Calculated properties

## rutile SnO2(110), hydroxylated with 4.7 terminal OH/nm² and 4.7 bridging OH/nm², reaction O-H* + O-Sn(iPr)(NMe2)2* → (O)2Sn(iPr)(NMe2)* + HNMe2 (later ligand exchange; following O-H* + Sn(iPr)(NMe2)3 → O-Sn(iPr)(NMe2)2* + HNMe2; the grafted Sn is bonded to one O of the surface), 1.29 nm² cell
r2SCAN+rVV10 results
remark: not checked against measurements; sensitive to the slab's thickness
ΔE to the non-interacting products (reaction energy): 0.25 eV
ΔE(ads. products), pre-desorption reaction energy: -0.71 eV
energy cost of desorbing the gaseous product from the surface: 0.96 eV